When the removal of one surface atom as Ga(g) on O adsorbed on clean GaAs(110), coverage 0.7 nm⁻² (1.35 nm² supercell) is calculated with RPBE//r2SCAN+rVV10 (remark: not checked against measurements; a rebuilt layer, which a real surface needn't reach; an upper bound), the removal energy at the easiest site found, with any ligands taken from the surface is 4.30 eV. We ran HSE06//r2SCAN+rVV10 on the removal of one surface atom as InBr3(g) on Br adsorbed on clean InP(110), coverage 10.9 nm⁻² (1.47 nm² supercell) (remark: not checked against measurements; a rebuilt layer, which a real surface needn't reach; an upper bound) and found that its removal energy at the easiest site found, with any ligands taken from the surface is 1.51 eV. We ran RPBE//r2SCAN+rVV10 on the removal of one surface atom as NbF3(g) on clean Nb(110) surface after uptake of 19.6 F atoms/nm² (0.92 nm² supercell) (remark: not checked against measurements; a rebuilt layer, which a real surface needn't reach; an upper bound) and found that its removal energy at the easiest site found, with any ligands taken from the surface is 3.96 eV. We ran r2SCAN+rVV10 on the removal of one surface atom as GaF3(g) on partially F-exchanged GaN(10-10) (4.1 NH2 per nm² replaced by F), originally with one NH2 on each top Ga and one H on each top N (0.99 nm² supercell) (remark: not checked against measurements; an upper bound) and found that its removal energy at the easiest site found, with any ligands taken from the surface is 7.54 eV. We ran rev-vdW-DF2//r2SCAN+rVV10 on the removal of one surface atom as Ag(g) on initially bare Ag(100), after adsorbing 24.1 O per nm² (1.33 nm² cell) (remark: not checked against measurements; a rebuilt layer, which a real surface needn't reach; an upper bound; the slab may be too thin) and found that its removal energy at the easiest site found, with any ligands taken from the surface is 2.79 eV. We ran r2SCAN+rVV10 on the removal of one surface atom as W(g) on clean W(110) surface after uptake of 7.1 Br atoms/nm² (0.85 nm² supercell) (remark: not checked against measurements; an upper bound) and found that its removal energy at the easiest site found, with any ligands taken from the surface is 9.30 eV. We ran HSE06//r2SCAN+rVV10 on the removal of one surface atom as GeBr(g) on originally adsorbate-free Ge(100) with buckled dimer rows in p(2×2) order, with 4.7 Br nm⁻² added by adsorption (1.28 nm² supercell) (remark: not checked against measurements; an upper bound) and found that its removal energy at the easiest site found, with any ligands taken from the surface is 4.52 eV. When the removal of one surface atom as SiH2(g) on initially adsorbate-free p(2×2) buckled-dimer Si0.5Ge0.5(100), bearing 9.8 adsorbed H atoms per nm² (1.23 nm² supercell) is calculated with RPBE//r2SCAN+rVV10 (remark: not checked against measurements; a rebuilt layer, which a real surface needn't reach; an upper bound; one random arrangement of the alloy), the removal energy at the easiest site found, with any ligands taken from the surface is 3.27 eV. When the removal of one surface atom as ZnCl2(g) on OH-terminated a-InGaZnO4 with 5.2 HCl/nm² adsorbed (rearranged structure) (1.16 nm² supercell) is calculated with HSE06//r2SCAN+rVV10 (remark: not checked against measurements; a rebuilt layer, which a real surface needn't reach; an upper bound; one patch of a glass that a learned potential made), the removal energy at the easiest site found, with any ligands taken from the surface is 2.07 eV. When the removal of one surface atom as SrF2(g) on reconstructed SrO-terminated tetragonal SrTiO3(001) after hydroxylation, with bridging OH on two Sr and lattice OH, in which 1.7 OH per nm² have been replaced by F (1.21 nm² supercell) is calculated with HSE06//r2SCAN+rVV10 (remark: not checked against measurements; an upper bound), the removal energy at the easiest site found, with any ligands taken from the surface is 4.04 eV. We ran HSE06//r2SCAN+rVV10 on the removal of one surface atom as TiF4(g) on anatase TiO2(001) following replacement of oxygen by fluorine on the bare surface, 5.5 O/nm² removed and 2 F added per O (1.28 nm² supercell) (remark: not checked against measurements; an upper bound; the starting surface has a lower form) and found that its removal energy at the easiest site found, with any ligands taken from the surface is 2.62 eV. We ran rev-vdW-DF2//r2SCAN+rVV10 on the removal of one surface atom as LaCl3(g) on HCl-adsorbed hydroxylated hexagonal La2O3(0001) (5.0 HCl nm⁻², rearranged OH termination) (1.20 nm² supercell) (remark: not checked against measurements; a rebuilt layer, which a real surface needn't reach; an upper bound) and found that its removal energy at the easiest site found, with any ligands taken from the surface is 6.00 eV. We ran RPBE//r2SCAN+rVV10 on the removal of one surface atom as AlBr3(g) on initially clean α-Al2O3(1-102) surface with 4.1 O atoms per nm² each replaced by 2 Br (1.22 nm² supercell) (remark: not checked against measurements; a rebuilt layer, which a real surface needn't reach; an upper bound) and found that its removal energy at the easiest site found, with any ligands taken from the surface is 0.68 eV. When the removal of one surface atom as Ti(g) on rearranged form of bare C54-TiSi2(001), after adsorbing 15.3 Br per nm² (1.57 nm² cell) is calculated with rev-vdW-DF2//r2SCAN+rVV10 (remark: not checked against measurements; a lower structure may exist; a rebuilt layer, which a real surface needn't reach; an upper bound; r2SCAN+rVV10's magnetism here may be an artefact), the removal energy at the easiest site found, with any ligands taken from the surface is 7.24 eV. When the removal of one surface atom as SiF2(g) on Si(100)-(2×1) passivated with one Br per dimer atom, in which 5.1 Br/nm² have been swapped for F (1.18 nm² supercell) is calculated with HSE06//r2SCAN+rVV10 (remark: not checked against measurements; an upper bound), the removal energy at the easiest site found, with any ligands taken from the surface is 4.70 eV. We ran HSE06//r2SCAN+rVV10 on the removal of one surface atom as CuBr(g) on initially clean Cu2O(111) with 2.4 adsorbed HBr molecules per nm² (1.24 nm² supercell) (remark: not checked against measurements; a rebuilt layer, which a real surface needn't reach; an upper bound) and found that its removal energy at the easiest site found, with any ligands taken from the surface is 2.28 eV. We ran HSE06//r2SCAN+rVV10 on the removal of one surface atom as SnBr4(g) on HBr/SnO2(110) (rutile, 4.7 molecules nm⁻² adsorbed on the clean surface) (1.29 nm² supercell) (remark: not checked against measurements; an upper bound; its electronic state is in doubt; sensitive to the slab's thickness) and found that its removal energy at the easiest site found, with any ligands taken from the surface is 3.59 eV. When the removal of one surface atom as NH3(g) on H adsorbed on clean NbN(100), coverage 10.3 nm⁻² (0.78 nm² supercell) is calculated with r2SCAN+rVV10 (remark: not checked against measurements; a rebuilt layer, which a real surface needn't reach; an upper bound), the removal energy at the easiest site found, with any ligands taken from the surface is 1.79 eV. When the removal of one surface atom as NH3(g) on β-Si3N4(10-10) with 4.5 NH2 and 4.5 NH per nm², after adsorbing 1.5 HF per nm² (1.32 nm² cell) is calculated with r2SCAN+rVV10 (remark: not checked against measurements; an upper bound), the removal energy at the easiest site found, with any ligands taken from the surface is 0.48 eV. We ran r2SCAN+rVV10 on the removal of one surface atom as SiCl4(g) on H-terminated 4H-SiC(0001) (one H per top Si) with 12.2 H per nm² replaced by Cl (0.98 nm² supercell) (remark: not checked against measurements; a rebuilt layer, which a real surface needn't reach; an upper bound; on the hexagonally stacked one of this polytype's two terraces) and found that its removal energy at the easiest site found, with any ligands taken from the surface is 6.48 eV. When the removal of one surface atom as CF(g) on diamond(100)-(2×1), with one H on each dimer atom, after replacing 7.9 H per nm² by F (1.01 nm² supercell) is calculated with RPBE//r2SCAN+rVV10 (remark: not checked against measurements; an upper bound), the removal energy at the easiest site found, with any ligands taken from the surface is 8.25 eV. We ran r2SCAN+rVV10 on the removal of one surface atom as Rh(g) on clean Rh(100) surface after uptake of 7.0 N atoms/nm² (1.15 nm² supercell) (remark: not checked against measurements; an upper bound; its electronic state is in doubt; r2SCAN+rVV10's magnetism here may be an artefact) and found that its removal energy at the easiest site found, with any ligands taken from the surface is 6.41 eV. When the removal of one surface atom as H2O(g) on HBr/GeO2(110) (rutile, 8.4 molecules nm⁻² adsorbed on the clean surface) (1.07 nm² supercell) is calculated with HSE06//r2SCAN+rVV10 (remark: not checked against measurements; a rebuilt layer, which a real surface needn't reach; an upper bound; sensitive to the slab's thickness), the removal energy at the easiest site found, with any ligands taken from the surface is 0.71 eV. We ran r2SCAN+rVV10 on the removal of one surface atom as CoI(g) on clean CoSi2(111) (Si-Co-Si trilayer at the surface) after uptake of 3.6 I/nm² (1.10 nm² supercell) (remark: not checked against measurements; an upper bound) and found that its removal energy at the easiest site found, with any ligands taken from the surface is 6.10 eV.